Computed values

- tetragonal YFeGe [No. 139]: r2SCAN R at λ = 450 nm 39 %, R at λ = 550 nm 42 %, R at λ = 633 nm 44 %, R at λ = 650 nm 45 %
- tetragonal Rh₂TiIn [No. 123]: r2SCAN R at λ = 450 nm 50 %, R at λ = 550 nm 49 %, R at λ = 633 nm 48 %, R at λ = 650 nm 47 %